First-principles data

We ran r2SCAN on a neutral Ti interstitial in TiBr2 [C2/m] (36-atom cell) (remark: doubtful: the cells may be in different spin or electronic states, so their differences needn't come from the stated change) and found that its calculated widest gap near the Fermi level is 0.241 eV.

We ran r2SCAN on the As_Te defect in Ra2TeF2 [I4/mmm] (1/5 substitution) (remark: doubtful) and found that its largest spin moment on one atom is 0.679 μB.

We ran LDA on the Sc_Zr defect in ZrNbV4 [F-43m] (1/4 substitution) (remark: doubtful: it includes the strain energy of another functional's geometry) and found that its substitution energy is 0.70 eV.

We ran PET-OMAD-S (machine-learned potential) on Hf2ZnAl3 [R-3m] and found that its volume is 16.6 Å³ per atom.

We ran r2SCAN on the Si_S defect in zinc-blende ZnS (1/16 substitution) and found that its lattice constant a is 5.408 Å, its mean distance from the doped site to its 4 nearest neighbours is 2.400 Å and its change in volume per atom is 1.056 %.

We ran r2SCAN on Zr2PdGa [P4/mmm] and found that its density of states within about 0.4 eV of the Fermi level is 0.734 states/eV per atom.

We ran r2SCAN on the Mn_Ir defect (site 1 of 2) in Ti6Ir7Al16 [Fm-3m] (1/7 substitution) and found that its lattice constant a is 12.08 Å, its mean distance from the doped site to its 8 nearest neighbours is 2.512 Å and its change in volume per atom is 0.067 %.

When RbH2SeI [Pmma] is calculated with r2SCAN, the formation energy is -0.72 eV per atom.